{"formula": "tetragonal La₂ScAlO₆", "sg": "P4/mmm", "xc": "r²SCANh", "theoretical direct gap Eg,dir [eV]": 4.215}